First-principles data

According to r2SCAN+rVV10, the tetragonal (P42/nmc) phase of Hf0.5Zr0.5O2 doped with Gd on 6.25% of cation sites, with 1.56% of the O sites vacant for charge compensation (-3% biaxial strain relative to the polar phase's (111) plane, lowest-energy orientation for this phase, one Hf15Zr15Gd2O63 SQS cell) (remark: the tetragonal cell is distorted, and is tetragonal only on average) has a Bader charge of Gd (average) of 2.21 e, a Bader charge of Hf (average) of 2.72 e, a Bader charge of Zr (average) of 2.69 e and a Bader charge of O (average) of -1.36 e.